{"formula": "Ca2SnS4", "sg": "Pbam, no. 55", "xc": "GAM", "computed band gap [eV]": 1.1, "measured": "Ca2SnS4 (orthorhombic): band gap = 2.32 eV"}